DFT results

- Al2RuTi (F-43m, No. 216): HSE06 elastic stiffness c44 130.6 GPa, Poisson's ratio νH in the Hill approximation 0.344
- HfNbSi2C4 (P3m1), -2.25% biaxial strain in the (0001) plane: MACE-MPA-0 (machine-learned potential) lowest Γ-point phonon frequency excluding acoustic modes (imaginary reported as negative) 25.53 cm^-1
- Zn2CdBe3S6 (P3m1, No. 156): PBEsol hole effective mass (harmonic mean over directions) 0.636 m_e, GH 37.62 GPa, polycrystalline Young's modulus (Hill) 97.61 GPa, elastic stiffness c11 125.6 GPa, elastic stiffness c12 52.56 GPa
- AuYSr2O6 (Fm-3m, No. 225): MACE-MPA-0 (machine-learned potential) bulk modulus B 133 GPa